First-principles data

tetragonal Pd2AgCu3 (space group P4/mmm, #123)
functional: DFT (r2SCAN)
electronic DOS in a window of about ±0.2 eV centered on the Fermi energy: 0.228 states/eV per atom
direction-averaged Drude plasma frequency: 5.877 eV
in-plane Drude plasma frequency: 5.884 eV
bare c-axis plasma frequency ω_p,c: 5.863 eV
directionally averaged resistivity–mean free path product: 13.36 10⁻¹⁶ Ω m²
in-plane ρ_0 × λ (⊥ c): 13.05 10⁻¹⁶ Ω m²

Ti2MnRu (space group Fm-3m)
functional: WC
electronic DOS in a window of about ±0.2 eV centered on the Fermi energy: 0.756 states/eV per atom
Fermi-surface average of v_F: 3.963 10⁵ m/s
DOS spin polarization near E_F: -28.67 %
maximum site-projected spin moment: 0.519 Bohr magnetons

rhombohedral Mo2Si3C5 (space group R3m, #160)
functional: rev-vdW-DF2
electronic DOS in a window of about ±0.2 eV centered on the Fermi energy: 0.375 states/eV per atom

hexagonal AgNb2B6 (space group P6/mmm, #191), on the lattice of MgNb2B6
functional: vdW-DF3-opt1
electronic DOS in a window of about ±0.2 eV centered on the Fermi energy: 0.319 states/eV per atom

monoclinic Sc4CB (space group P2/m, #10), on the lattice of Sc4CN
functional: DFT-LDA
electronic DOS in a window of about ±0.2 eV centered on the Fermi energy: 1.064 states/eV per atom

rhombohedral zirconium ditelluride (space group R-3m, #166)
functional: HSE06+D3(BJ)
electronic DOS in a window of about ±0.2 eV centered on the Fermi energy: 0.239 states/eV per atom

MgTa2Zr (space group P4mm)
functional: DFT-LDA
electronic DOS in a window of about ±0.2 eV centered on the Fermi energy: 0.971 states/eV per atom

hexagonal Mo2SnC (space group P-6m2, #187), on the lattice of Mo2GaC
functional: SCAN
electronic DOS in a window of about ±0.2 eV centered on the Fermi energy: 0.687 states/eV per atom
Fermi-surface average of v_F: 4.716 10⁵ m/s

Ti3Sn (space group Pm-3n)
functional: hybrid DFT (HSE06)
remark: doubtful: the average over energy may be far from the value at the Fermi level itself, and can even change the other way
electronic DOS in a window of about ±0.2 eV centered on the Fermi energy: 1.280 states/eV per atom

orthorhombic InTeS (space group Cmcm, #63), at 1.5 GPa
functional: WC
electronic DOS in a window of about ±0.2 eV centered on the Fermi energy: 0.234 states/eV per atom

orthorhombic SrAl2GaGe (space group Imm2, #44)
functional: hybrid DFT (HSE06)
electronic DOS in a window of about ±0.2 eV centered on the Fermi energy: 0.245 states/eV per atom

tetragonal ZnYSn2 (space group P4/mmm, #123), on the lattice of MgYSn2
functional: r2SCAN-L
electronic DOS in a window of about ±0.2 eV centered on the Fermi energy: 0.453 states/eV per atom
Fermi-surface average of v_F: 7.224 10⁵ m/s

Hf2NbGa (space group P4/mmm)
functional: rSCAN
electronic DOS in a window of about ±0.2 eV centered on the Fermi energy: 0.934 states/eV per atom
Fermi-surface average of v_F: 3.880 10⁵ m/s

trigonal Ti3MoGe2 (space group P-3m1, #164)
functional: DFT (PBEsol)
electronic DOS in a window of about ±0.2 eV centered on the Fermi energy: 0.735 states/eV per atom
polycrystalline shear modulus in the Voigt-Reuss-Hill approximation: 44.10 GPa
Young's modulus (Voigt–Reuss–Hill average): 121.6 GPa
C11: 234.3 GPa
C12: 176.4 GPa
C13: 86.51 GPa

rhombohedral VNb4 (space group R-3m, #166)
functional: r2SCAN-L
electronic DOS in a window of about ±0.2 eV centered on the Fermi energy: 1.633 states/eV per atom

TiMo4 (space group R-3m), on the lattice of CrMo4
functional: DFT (PBEsol)
electronic DOS in a window of about ±0.2 eV centered on the Fermi energy: 0.531 states/eV per atom

tetragonal SrMgZnGa2 (space group I-4m2, #119), at 4 GPa
functional: hybrid DFT (HSE06)
electronic DOS in a window of about ±0.2 eV centered on the Fermi energy: 0.367 states/eV per atom

tetragonal W2S (space group P4/nmm, #129), on the lattice of Nb2S
functional: M06-SX
electronic DOS in a window of about ±0.2 eV centered on the Fermi energy: 0.474 states/eV per atom

orthorhombic TiZnNi6 (space group Cmmm, #65)
functional: SOGGA
electronic DOS in a window of about ±0.2 eV centered on the Fermi energy: 1.214 states/eV per atom

hexagonal PtCu2 (space group P-62m, #189), on the lattice of NiCu2
functional: hybrid DFT (HSE06)
electronic DOS in a window of about ±0.2 eV centered on the Fermi energy: 0.248 states/eV per atom

orthorhombic TaW3Ru2 (space group Cmmm, #65), on the lattice of TaW3Ag2
functional: HISS
electronic DOS in a window of about ±0.2 eV centered on the Fermi energy: 0.657 states/eV per atom

orthorhombic TaNb3Sn2 (space group Amm2, #38)
functional: DFT (PBEsol)
electronic DOS in a window of about ±0.2 eV centered on the Fermi energy: 0.481 states/eV per atom
polycrystalline shear modulus in the Voigt-Reuss-Hill approximation: 87.22 GPa
Young's modulus (Voigt–Reuss–Hill average): 223.2 GPa
ν_VRH: 0.280
polycrystalline longitudinal sound velocity: 5.255 km/s
polycrystalline transverse sound velocity: 2.906 km/s

hexagonal vanadium digermanide (space group P6_222, #180)
functional: hybrid DFT (HSE06)
electronic DOS in a window of about ±0.2 eV centered on the Fermi energy: 0.412 states/eV per atom

cubic CaIn3 (space group Pm-3m, #221)
functional: PBEsol+D3(BJ)
electronic DOS in a window of about ±0.2 eV centered on the Fermi energy: 0.410 states/eV per atom

rhombohedral CdTi2C (space group R3m, #160)
functional: hybrid DFT (HSE06)
electronic DOS in a window of about ±0.2 eV centered on the Fermi energy: 0.389 states/eV per atom
Fermi-surface average of v_F: 4.490 10⁵ m/s

cubic TiRhCuAl (space group F-43m, #216)
functional: DFT (PBEsol)
electronic DOS in a window of about ±0.2 eV centered on the Fermi energy: 0.807 states/eV per atom
Fermi-surface average of v_F: 2.831 10⁵ m/s
polycrystalline shear modulus in the Voigt-Reuss-Hill approximation: 55.39 GPa
Young's modulus (Voigt–Reuss–Hill average): 150.6 GPa
C11: 211.7 GPa
C12: 162.2 GPa

orthorhombic LaZn4In (space group Cmmm, #65)
functional: r2SCAN+SOC
electronic DOS in a window of about ±0.2 eV centered on the Fermi energy: 0.302 states/eV per atom

trigonal As5P3 (space group P3m1, #156), +2% uniaxial strain along [11-20]
functional: r2SCAN+D3(BJ)
electronic DOS in a window of about ±0.2 eV centered on the Fermi energy: 0.124 states/eV per atom
elastic strain energy: 3.428 meV per atom
uniaxial stress (+ tensile, − compressive): 2.299 GPa

tetragonal BaSrCu2 (space group P4/mmm, #123), on the lattice of BaSrZn2
functional: rMS-RPBEl
electronic DOS in a window of about ±0.2 eV centered on the Fermi energy: 0.919 states/eV per atom
Fermi-surface average of v_F: 4.149 10⁵ m/s

tetragonal ZrTiGe (space group I4/mmm, #139)
functional: vdW-DF2
electronic DOS in a window of about ±0.2 eV centered on the Fermi energy: 1.087 states/eV per atom
total-energy difference E − E_P-62m: 8.67 meV per atom

tetragonal Ta2W2Mo (space group I4mm, #107), +3% uniaxial strain along [100]
functional: DFT-LDA
electronic DOS in a window of about ±0.2 eV centered on the Fermi energy: 0.484 states/eV per atom
elastic strain energy: 15.44 meV per atom
uniaxial stress (+ tensile, − compressive): 10.03 GPa

orthorhombic NbAu5 (space group Cmmm, #65)
functional: r2SCAN+D3(BJ)
electronic DOS in a window of about ±0.2 eV centered on the Fermi energy: 0.786 states/eV per atom